With r²SCAN, we obtain for a Zn atom (bonded to 4 O at 1.92 to 2.04 Å) in amorphous InGaZnO4 of low density (5.53 g/cm³) (defect-free, quenched sample 7) (remark: such values missed their lab check; a learned potential made the glass) a ⁶⁷Zn NMR quadrupolar coupling parameter C_Q of -8.8 MHz and an asymmetry η<sub>Q</sub> of the quadrupole coupling tensor of 0.89.